DFT results

Calculations on the reaction C5H13O3Si* + H2 → C5H14O3Si + H* at a full inhibitor layer of trimethoxy(propyl)silane (bound by Si(nPr)(OMe)3 + H* → SiC5H13O2* + CH4O; 2.5 per nm²) on amorphous HfO2 surface with an OH density of 6.7 nm⁻² (at a gas pressure of 10 Pa, in a 1.19 nm² simulation cell) with transition-state theory on ωB97M-V//r2SCAN+rVV10 (remark: r2SCAN+rVV10 missed its lab check on layers' densities and losses; one patch of a glass that a learned potential made; the reference surface relaxed to a lower form; with estimated vibrations) yield an Arrhenius activation energy for desorption of the gaseous product at 250 °C of 1.04 eV and a log10 of the desorption rate constant of the gaseous product in s⁻¹ at 250 °C of 11.4. Calculations on CH2NH2 adsorbed on Si-terminated PtSi(011) (axes b < a < c) with optB88-vdW//rev-vdW-DF2 (remark: the same calculation in rev-vdW-DF2 missed its lab check) yield a formation energy w.r.t. CH4(g) + NH3(g) + H2(g) of 0.19 eV. Calculations on a pair of neutral He and Hf atoms in vacuum (head-on approach along the lowest potential curve found, at the stated c.m. energy) with scalar-relativistic PBE0 (remark: not checked against measurements) yield a distance of closest approach r0 at E = 300 eV of 0.4674 Å, a distance of closest approach r0 at E = 1000 eV of 0.295 Å and a distance of closest approach r0 at E = 3000 eV of 0.1817 Å. With CCSD(T)//ωB97X-D3(BJ), we obtain for gaseous TeOF4 (name: tetrafluorooxotellurium) (remark: not checked against measurements) a vertical ionization potential of 12.90 eV, an adiabatic IP of 11.98 eV, a vertical electron affinity of 1.93 eV and an anion vertical electron detachment energy (VEDE) of 4.94 eV. Calculations on F adsorbed on clean Ru(0001), coverage 15.9 nm⁻² (0.76 nm² slab cell) with r2SCAN+rVV10 yield a no. of broken back bonds (whole cell) of 0.0. With r2SCAN+rVV10, we obtain for PCl3 adsorbed on amorphous SiO2 with 4.1 OH per nm² (1.45 nm² cell) (remark: not checked against measurements; one patch of a glass that a learned potential made; the slab has a lower form) a molecular E_ads, negative for exothermic adsorption of -0.63 eV. Calculations on thermal ALD of Ni2Si on Ni-terminated δ-Ni2Si(100) (axes b < a < c) from Ni(iPr-amd)2, then SiH3CH3 (doses: 10 Pa for 2 s then 100 Pa for 10 s, with 5 s purges, iPr-amd: N,N'-diisopropylacetamidinate) with a mean-field microkinetic model on rev-vdW-DF2 (worse than guessing on published processes) (remark: this model missed its lab check; growth from the precursor alone may be false; the model has no sink for the precursor's carbon, so any that stays limits growth; saturation is unsure, as dense layers rebuild the surface; by-products leave only because the model's crowding weakens their binding; unlimited, CVD-like growth from an endless supply of gas, off the film's composition, with solid C favoured; the amount may depend on the film's assumed reach) yield a net Ni atom uptake per ALD cycle at 300 °C of 110 atoms/nm² and a net Si atom uptake per ALD cycle at 300 °C of 220 atoms/nm². Calculations on gaseous InH2(SMe)⁻ (doublet, anion of: dihydrido(methanethiolato)indium) with ωB97X-D3(BJ) yield a zero-point vibrational energy (ZPVE) of 1.340 eV, a lowest normal-mode frequency (harmonic) of 106 cm⁻¹ and a highest harmonic frequency ω_max of 3119 cm⁻¹. Calculations on an SnS-type monolayer of SnTe (at -2% biaxial strain, relaxed from a polar start) with r2SCAN+rVV10 (remark: not checked against measurements) yield a valence band maximum relative to the vacuum above (at 0.80 of the way from Γ to X) of -3.883 eV and a conduction band minimum at 0.83 of the way along Γ–Y relative to the top vacuum level of -3.302 eV. Calculations on perovskite-type CaTiO3 (P21/m film, (001) orientation, epitaxially clamped to LaNiO3) with LDA (remark: not checked against measurements) yield a strain energy with respect to the stress-free structure of 0.4 meV per formula unit, an avg. in-plane stress (tensile +, compressive −) of -0.6 GPa and an imposed biaxial strain (positive values are tensile) of -0.22 %. With one-shot HSE06 on r2SCAN+rVV10 orbitals and geometries, we obtain for a free-standing (110) slab of cubic (Fm-3m) ZrO2 with 8 cation layers (before adsorption) (remark: not checked against measurements) a parent bulk phase energy with the monoclinic (P21/c) bulk set to zero of 174.4 meV per cation. With HSE06 (relaxed in HSE06), we obtain for an interstitial O2 molecule in a-GaZnO with Ga:Zn = 1:5 (remark: a learned potential made the glass; not checked against measurements, and a related check on crystals missed) a SD of ε(0/-2) over sites next to voids of 0.20 eV and a SD of ε(-1/-2) over sites next to voids of 0.24 eV. Calculations on Hf-doped wurtzite AlN with Hf on 6.25% of cation sites and charge-compensating vacancies on 2.08% of cation sites (cell and ions relaxed to zero stress, single Al44Hf3N48 SQS cell) with r2SCAN+rVV10 yield a V per cation of 21.30 Å3, an axial ratio c/a of 1.591 and a mean u parameter of 0.3855. Calculations on an O atom (bonded to 3 In at 2.08 to 2.30 Å) in am-In2O3 (pristine structure from quench run 3) with r2SCAN with semicore states (remark: such values missed their lab check; a learned potential made the glass; the sign means little, as η is near 1) yield a ¹⁷O quadrupole coupling C_Q (eQV_zz/h) of 5.86 MHz. Calculations on the gas-phase dissociation Ru(Me-amd) → Ru + Me-amd (Me-amd: N,N'-dimethylacetamidinato) with CCSD(T)//ωB97X-D3(BJ) (remark: not checked against measurements; a ground state's spin is unsure; an atom's spin-orbit lowering may be too small) yield a bond dissociation energy (BDE) at 0 K of 2.90 eV. Calculations on the third transition state in the aqueous cleavage of the Si-N bond of Si(OSi(OH)3)(OH)2-NHSiH3 (a cluster model of nitride with silica on it) by OH⁻ (3 further explicit waters, etchant at 1 mol/L, associative path; at this point: Si-N breaks) with ωB97M-V/SMD//B3LYP-D4 yield a Si(central)–N(leaving) Wiberg index of 0.22, a net atomic charge of the silicon centre from intrinsic atomic orbitals of 1.89 e and an IAO atomic charge on the departing N atom of -0.96 e. With r2SCAN+rVV10, we obtain for the tetragonal (P42/nmc) phase of ZrO2 doped with Ba on 3.12% of cation sites, with 1.56% of the O sites vacant for charge compensation (cell and ions relaxed to zero stress, single Zr31BaO63 SQS cell) a mean Bader charge on Ba atoms of 1.53 e, a mean Bader charge on Zr atoms of 2.69 e and a mean Bader charge on O atoms of -1.35 e. Calculations on SiGe cluster model GeH(SiH3)F-H undergoing Ge-H oxidation by aqueous HO2⁻ (multistep oxidation in 1 M etchant with 3 extra explicit solvent waters) with ωB97M-V/SMD//B3LYP-D4 (remark: this method missed its lab check; no saddle was found, so a constrained structure stands in for it) yield an activation free energy from the separated reactants to the first transition state (Ge–O bond formation) at 25 °C of 18.0 kJ/mol. With PBEsol + dilute-defect thermodynamics, we obtain for orthorhombic calcium monosilicide (CaSi) [Cmcm] (0.2 at% Si above stoichiometry) (remark: the same calculation in r2SCAN missed its lab check on diffusion in compounds) an effective diffusion activation energy, Ca vacancy mechanism, c direction, 300 °C, including vacancy formation and migration of 1.77 eV, an effective diffusion activation energy, Si vacancy mechanism, c direction, 300 °C, including vacancy formation and migration of 3.08 eV, a Q_eff ∥ c (300 °C, Ca antisite-vacancy pair, formation + migration) of 8.49 eV, a total effective activation energy along c for diffusion by vacancy pairs (divacancies) at 300 °C, formation plus migration of 3.62 eV and an effective activation energy of Ca interstitial diffusion along the c axis at 300 °C (formation + migration) of 5.62 eV. Calculations on polar orthorhombic (Pca21) ZrO2 with Sr on 6.25% of the cation sites and compensating vacancies on 3.12% of the O sites ((001) epitaxial film, 0% biaxial strain, alloy modeled by one Zr30Sr2O62 SQS) with r2SCAN+rVV10 yield a Sr effective coordination number of 6.2, a mean bond length of strontium atoms of 2.456 Å, a Zr effective coordination number of 6.5, a mean bond length of zirconium atoms of 2.139 Å, an O effective coordination number of 3.3 and a mean bond length of oxygen atoms of 2.142 Å. Calculations on the [010]-oriented step edge on the (100) face of cubic copper (Cu) [Fm-3m] (non-reconstructed, one atomic layer in height) with r2SCAN+rVV10 on rescaled PBEsol geometries (remark: not checked against measurements; not resolved from the numerical error) yield a step-step interaction coefficient A (energy per unit length A/w², terrace width w) of 102 meV Å. With RPBE//r2SCAN+rVV10, we obtain for the etch step CF4(g) → CF3 (on 3 Ti) + F (on 3 Ti) (CF4 breaking its C-F bond) on clean Ti(0001) surface (1.19 nm² slab cell) (remark: not checked against measurements; its electronic state is in doubt; r2SCAN+rVV10's magnetism here may be an artefact) an adsorption energy of the reactant in the initial state, negative when bound of 0.09 eV and a product energy with respect to the separated reactants of -2.50 eV. Calculations on an O atom (bonded to 1 In and 2 Ga; 3.90 Å from the defect) at an O vacancy holding one H (charge -1; as H on metal; the missing O was bonded to 2 In and 1 Ga; nearest metals Ga at 1.5 Å, In at 2.0 Å, In at 2.4 Å, Ga at 3.0 Å and Ga at 3.4 Å) in amorphous In-Ga oxide (In:Ga = 1:2) with HSE06 on r2SCAN geometries (remark: such values missed their lab check; a learned potential made the glass; metals trap two of the electrons, and in HSE06 such forms are almost never as stable as charge +1) yield a ¹⁷O quadrupole coupling C_Q (eQV_zz/h) of 5.17 MHz. With HSE06 ΔSCF on r2SCAN geometries, we obtain for an O atom (neighbours Zn at 1.97 Å (which has 4 O), In at 2.13 Å (6 O), Zn at 2.13 Å (4 O), In at 2.15 Å (5 O); 2.89 Å from the defect) at an O vacancy (charge +2; the missing O was bonded to 2 Ga and 1 Zn; nearest metals Zn at 2.1 Å, Ga at 2.3 Å, Ga at 2.8 Å, Zn at 3.1 Å and In at 3.1 Å) in amorphous In-Ga-Zn oxide (In:Ga:Zn = 2:1:2) (remark: not checked against measurements; a learned potential made the glass; without the cell's charged background, about 0.2 eV higher per unit of positive charge) an O 1s binding energy relative to the average for oxygen in the defect-free film of -0.39 eV.